## gaseous NbCl4(NEtMe), name: tetrachloro(ethylmethylamido)niobium
ωB97X-D3(BJ) results
Hirshfeld charge of the niobium atom: 0.76 e
least positive Hirshfeld partial charge among the chlorine atoms: -0.24 e
maximum Hirshfeld partial charge among the Cl atoms: -0.19 e
Hirshfeld charge on the NEtMe ligand: 0.10 e